Simulation summary

formula; space group; case; theory; result
TaMoRu2Ni2Si6; Cm, No. 8; [001] axis strained uniaxially by +3%; BEEF-vdW; "average DOS within approximately ±0.4 eV of the Fermi level 0.409 states/eV per atom; strain energy 2.454 meV atom⁻¹; uniaxial stress (+ tensile, − compressive) 2.019 GPa"
La2Y2PtCu3; Cm; -; r2SCAN meta-GGA; "average DOS within approximately ±0.4 eV of the Fermi level 0.810 states/eV per atom; E_rel (reference: Pmm2 ordering, 75% unlike pairs) -1.561 meV atom⁻¹"
Pu-Cd compound Pu3Cd; P4mm, No. 99; -; rMS-RPBEl; "average DOS within approximately ±0.4 eV of the Fermi level 2.478 states/eV per atom; max. atomic spin moment m_s 4.365 μB"
NbW3Se7Te; P3m1; -; SCAN; average DOS within approximately ±0.4 eV of the Fermi level 0.264 states/eV per atom